1. Ge2 Hf1 Ni4 Si2 Zr2 (Immm): r²SCAN transverse speed of sound in a polycrystal 3.607 km/s, elastic Debye temperature 489.1 K
2. C15 TaCr2, Sc_Ta defect, substituted fraction x = 1/8: MS-B86bl density of states within about 0.4 eV of the Fermi level 0.822 states/eV per atom
3. hafnium gold gallium nitride (Hf4AuGaN2) (P-6m2): v2-sregTM density of states within about 0.4 eV of the Fermi level 0.375 states/eV per atom
4. indium aluminum nitride (In2AlN3) (P-3m1), (11-20) surface, 4.7 Å slab: GGA-PBEsol work function 4.6 eV
5. indium gallium aluminum arsenide (InGa3Al4As8) (Cm), Se_As defect (site 5 of 8), substituted fraction x = 1/24: HSE (remark: doubtful: it includes the strain energy of another functional's geometry) substitution energy 0.8 eV
6. MgZrSe2 (P63/mmc): SG4 (remark: doubtful: the gap is so narrow that the bands may be inverted) hole mass (harmonic mean over directions) 0.363 m_e
7. Nb-Ru compound Nb4Ru (C2/m), (110) surface, 12.7 Å slab: HSE density of states within about 0.2 eV of the Fermi level 0.755 states/eV per atom
8. Ge1 La2 Ni3 Pt1 Si3 (P-4m2): r²SCAN volume 17 Å³ per atom
9. O3 Si1 Zn1 (Ibam), Sb_Si defect, substituted fraction x = 1/12: GGA-PBEsol substitution energy 5.7 eV
10. Ga2 Se2 Te1 (I4_1md), Sb_Se defect, substituted fraction x = 1/12: r2SCAN+D4 (remark: doubtful: it includes the strain energy of another functional's geometry) substitution energy 2.0 eV
11. Be1 Se1 Te2 Zn2(11-20) surface (P3m1), 4.1 Å slab: r2SCAN+SOC (remark: doubtful: it includes the strain energy of another functional's geometry) surface energy 0.3 J/m²
12. Au-Cu compound Au5Cu7 (C2/m), V_Au⁰ defect (next to 2 Au and 10 Cu), calculated in a cell of 36 atoms: HSE density of states within about 0.4 eV of the Fermi level 0.230 states/eV per atom
13. Zr4TiC5 (I4/mmm), (110) surface, 4.6 Å film: HISS (remark: doubtful: it includes the strain energy of another functional's geometry) surface energy 1.7 J/m²
14. Hf2Ni2Au (P4/mbm), (100) surface, 6.9 Å film: MS-PBEl computed band gap 0.0 eV
15. LaScPd6 (P4/mmm), neutral Sc-on-Pd antisite (next to 8 Pd and 4 Sc), 32-atom cell, from the pure elements: r2SCAN+SOC (remark: doubtful) defect formation energy -0.8 eV
16. indium gallium arsenide (In6GaAs7) (Cm), Pb_In defect (site 6 of 6), substituted fraction x = 1/18: SevenNet-l3i5+D3(BJ) (machine-learned potential) substitution energy 0.8 eV
17. Y-Sc-Ir-Zn compound YScIrZn (F-43m), (110) surface, 9.5 Å slab: HSE work function 3.3 eV
18. Cu2Sb-type MnAlGe, Cr_Mn defect, substituted fraction x = 1/8: MS-PBEl density of states within about 0.4 eV of the Fermi level 0.262 states/eV per atom, spin polarisation near the Fermi level 12.77 %, net spin moment of the cell 16.34 μB, largest spin moment on one atom 2.211 μB
19. Mg2ScNbO6 (R3), S substituting for O (site 1 of 2), 1 in 24: AM05 computed widest gap near the Fermi level 2.673 eV, computed gap between filled and empty levels 2.673 eV
20. scandium hafnium nitride (ScHfN2) (P6_3/mmc), O_N defect, substituted fraction x = 1/16: r2SCAN+D3(BJ) density of states within about 0.4 eV of the Fermi level 0.278 states/eV per atom
21. As1 Ca1 Se3 (P1): GGA-PBEsol bulk modulus 22 GPa
22. MgLa2Cu2 (P4/mbm), (101) surface, 5.2 Å film: optPBE-vdW work function 3.0 eV
23. Ca-In-Ir-Sn compound CaIn2Ir4Sn4 (I-42m), (001) surface, 9.6 Å slab: r²SCAN surface energy 1.5 J/m²
24. vanadium tungsten cobalt germanide (V3WCo4Ge4) (Pm): HSE energy of formation -0.1 eV per atom
25. Hf2 S3 Se1 (P-3m1), sheet, 2-layer stack: r2SCAN+D3(BJ) computed band gap 1.2 eV
26. Y-Ni-Cu compound YNiCu (Pmma): r²SCAN volume 18 Å³ per atom
27. PdSe (P42/mmc), (101) surface, 6.3 Å film: r²SCAN ionization potential 5.3 eV
28. Ag-Cu-In compound AgCu4In (F-43m), V_Cu⁰ defect, calculated in a cell of 24 atoms: GGA-PBEsol density of states within about 0.4 eV of the Fermi level 0.341 states/eV per atom
29. scandium nickel boride (Sc2Ni6B) (Fm-3m), (111) surface, 8.6 Å slab: PBEsol+DMFT largest lasting moment of a d shell in the paramagnet 0.039 μB, largest instantaneous moment of a d shell 1.008 μB, mass enhancement of the quasiparticles 1.245
30. Sr-Mg-Ag-Sn compound SrMgAgSn2 (I-4m2), (100) surface, 9.2 Å slab: r2SCAN+D3(BJ) (remark: doubtful) density of states within about 0.2 eV of the Fermi level 0.313 states/eV per atom
31. LiCrBr4 (P2/m), sheet, 3 layers: HISS electron affinity 4.9 eV
32. ScTaFe4 (F-43m), neutral Ta vacancy, 24-atom cell, from the pure elements: BEEF-vdW (remark: doubtful: it includes the strain energy of another functional's geometry) defect formation energy 2.9 eV